Calculated properties

| Crystal | Case | Method | Remark | Result |
|---|---|---|---|---|
| Si substituting for W at the coincidence interface of tetragonal WSi2(110) with Ta-terminated WC-type TaN(0001) | one antisite atom per 0.71 nm², matched at 4:9 surface cells, rotated by 0.2°, TaN strained by 3.1% and 2.3% | RPBE | the same calculation in r2SCAN missed its lab check; an idealized interface, with no sites tried inside the TaN; the conductor would break within itself first | ΔW_sep per antisite (Rice–Wang), antisite on the TaN fracture surface, negative if embrittling -1.21 eV |
| Ni substituting for Al at the coincidence interface of NiAl(110) with Si-terminated 3C-SiC(111) | one antisite atom per 1.16 nm², matched at 10:14 surface cells, rotated by 10.9°, SiC strained by 1.4% and -0.6% | RPBE | the same calculation in r2SCAN missed its lab check; an idealized interface, with no sites tried inside the SiC; includes a transfer of charge that parted faces wouldn't have | ΔW_sep per antisite (Rice–Wang), antisite on the SiC fracture surface, negative if embrittling 1.55 eV |
| Si substituting for Co at the coincidence interface of Si-terminated CoSi2(111) with β-Si3N4(0001) | one antisite atom per 0.49 nm², matched at 4:1 surface cells, rotated by 0°, Si3N4 strained by -1.2% and -1.2% | RPBE | the same calculation in r2SCAN missed its lab check; an idealized interface, with no sites tried inside the Si3N4; the fracture surfaces are metastable | ΔW_sep per antisite (Rice–Wang), antisite on the CoSi₂ fracture surface, negative if embrittling -0.32 eV |
| Al_Ni substitution at the CSL Σ9 (221)[11̄0] symmetric tilt boundary in NiAl (CsCl structure) | antisite atoms at a planar density of 1 per 0.74 nm² | RPBE | not checked against measurements; the cut leaves faces that lie above the crystal's plain ones | Rice-Wang change in work of separation per antisite atom, with the antisite atom at its most stable site on either fracture surface (negative = embrittling) -0.75 eV |
| Al_Sc at the Σ11 (113)[11̄0] symmetric tilt boundary in L1_2-ordered Al₃Sc | antisite atoms at a planar density of 1 per 1.11 nm² | RPBE | not checked against measurements | Rice-Wang change in work of separation per antisite atom, with the antisite atom at its most stable site on either fracture surface (negative = embrittling) -0.17 eV |
| Ir substituting for Al at the Σ3 (111)[1-10] symmetric tilt grain boundary in CsCl-type IrAl | one antisite atom per 0.62 nm² | RPBE | not checked against measurements; the fracture surfaces are metastable | Rice-Wang change in work of separation per antisite atom, with the antisite atom at its most stable site on either fracture surface (negative = embrittling) 0.20 eV |
| Cu_Al substitutional defect at the (101) symmetric [010]-tilt grain boundary in θ-CuAl₂ | antisite atoms at a planar density of 1 per 0.92 nm² | RPBE | not checked against measurements; a lower structure of the clean boundary exists | Rice-Wang change in work of separation per antisite atom, with the antisite atom at its most stable site on either fracture surface (negative = embrittling) 0.39 eV |
| Sc occupying Al sites at the coincidence-lattice interface of Al₃Sc(111) against N-terminated TiN(111) | Γ = 1/0.87 nm⁻² (antisite atoms), 1:4 surface-cell registry, azimuthal rotation 0°, TiN strained -3.4% and -3.4% | DFT-PBEsol | the same calculation in r2SCAN missed its lab check; an idealized interface, with no sites tried inside the TiN; the conductor would break within itself first | ΔW_sep per antisite (Rice–Wang), antisite on the TiN fracture surface, negative if embrittling -3.44 eV |